a Si dangling bond with three C neighbors and an added H atom near the polar 4H-SiC/SiO$_2$ interface (0.8 Å into the 4H-SiC from its (0001) silicon-face interface with SiO$_2$ (interface 1)) was studied in HSE06 hybrid DFT (remark: one site in one model; a lower structure may be missing; this method missed its lab check), where its binding energy (positive if bound) relative to a free H atom (charge 0 before and after) equals 3.61 eV, its binding energy (positive if bound) relative to a free H atom (Fermi level at the VBM of 4H-SiC) equals 1.89 eV, its binding energy (positive if bound) relative to a free H atom (Fermi level at mid-gap of 4H-SiC) equals 3.46 eV and its binding energy (positive if bound) relative to a free H atom (Fermi level at the CBM of 4H-SiC) equals 3.53 eV.
NiYP in No. 194 (r2SCAN-relaxed structure) was studied in LAK, where its ballistic conductance per area (across the (0001) plane) equals 0.388 ×10¹⁵ S/m², its ballistic conductance per area (across the (10-10) plane) equals 0.489 ×10¹⁵ S/m², its ballistic conductance per area (across the (11-20) plane) equals 0.486 ×10¹⁵ S/m² and its ballistic conductance per area (across the (10-11) plane) equals 0.486 ×10¹⁵ S/m².
H2 adsorbed on Al/Ni-terminated NiAl(110) precovered with 8.5 Cl per nm² (0.94 nm² cell) was studied in RPBE//rev-vdW-DF2 (remark: a rough estimate, and no saddle), where its energy to press the molecule through the layer, relative to the gas equals 1.09 eV.
lone potassium atom on a free-standing one-layer 1H-TaS$_2$ membrane with one vacant S column (two S atoms missing) was studied in RPBE on rev-vdW-DF2 geometries (remark: the same calculation in r2SCAN+rVV10 missed its lab check), where its energy relative to the free atom (at the transition state for passing through) equals 1.81 eV and its energy relative to an adatom on the pristine sheet (at the transition state for passing through) equals 4.80 eV.
Within r2SCAN meta-GGA, an In atom (bonded to 6 O at 2.16 to 2.23 Å) in indium zinc oxide (amorphous, 1 In per 3 Zn) (defect-free, melt-quenched sample 2) (remark: such values missed their lab check, which had only other elements; a learned potential made the glass) is found to have a quadrupole coupling C_Q of ¹¹⁵In of -114 MHz and a field-gradient asymmetry η of 0.64.
Br migration by the interstitial mechanism in monoclinic HfO2 in P21/c (path: the lowest for long-range travel within one plane, charge +1) was studied in HSE06 hybrid DFT (remark: not checked against measurements), where its migration barrier equals 1.67 eV.
An Au-on-In substitution ($\mathrm{Au_{In}}$) in bixbyite In$_2$O$_3$ (S$_6$ site of the In sublattice, net charge +2) was studied in DFT (PBEsol), where its on-site force constant of Au (softest direction) equals 33.9 eV/Å², its on-site force constant of Au (intermediate direction) equals 45.0 eV/Å² and its on-site force constant of Au (stiffest direction) equals 45.0 eV/Å².
Within PBE0-D3(BJ) on r2SCAN+rVV10 geometries, the reaction Si-O + NH3 → Si-NH2 + H-O of one molecule with one Si-O bond in amorphous MgSiO3 (at one 1.61 Å bond picked as typical, with the attacked Si bonded to 4 O, and the leaving O to 1 Si and 3 Mg at angles of 82°, 99° and 113° to the bond) (remark: a learned potential made the glass) is found to have a theoretical gap of the cell at Γ (before the molecule comes) of 6.20 eV and a theoretical gap of the cell at Γ (with the molecule beside it, before it reacts) of 6.22 eV.
Within rev-vdW-DF2, CCO* dissociation into CO* and C* on Mo(321) is found to have a C-C distance in the transition state (breaking bond) of 1.98 Å, a magnitude of the transition state's imaginary frequency (rigid slab) of 370 cm-1, a net Bader charge on the adsorbate in the transition state of -1.90 e and a zero-point correction to the forward barrier of -0.05 eV.
monoclinic ZrO$_2$, space group P21/c, doped with gadolinium (6.25% of cation sites) and containing 1.56% compensating oxygen vacancies (0% biaxial strain relative to the polar phase's (001) plane, lowest-energy orientation for this phase, one Zr$_{30}$Gd$_2$O$_{63}$ SQS cell) was studied in DFT-LDA (remark: not checked against measurements), where its mean static permittivity (at fixed strain) equals 19.0, its static permittivity normal to the film (at fixed strain, with its long axis along the film's normal and its twofold axis in the film's plane) equals 16.1, its mean optical permittivity equals 5.22, its lowest principal static permittivity (at fixed strain) equals 15.9, its middle principal static permittivity (at fixed strain) equals 20.0 and its highest principal static permittivity (at fixed strain) equals 21.1.
A neutral Hf vacancy defect ($\mathrm{Vac_{Hf}}$) in HfC in No. 225 (with a reconstruction that moves host carbon off its regular sites, energy of the removed Hf taken from its elemental phase) was studied in RPBE on rescaled r2SCAN geometries (remark: not checked against measurements), where its formation energy equals 8.2 eV.
Within r2SCAN meta-GGA, an O vacancy holding one H in amorphous InGaZnO4 (charge +1, with H bonded to Zn at 1.72 Å, In at 1.94 Å, and 2.50 Å from the nearest O) (remark: a learned potential made the glass; this method's wavenumbers just missed their lab check) is found to have a highest harmonic wavenumber of H of 1280 cm-1 and a Bader charge of H of -0.45 e.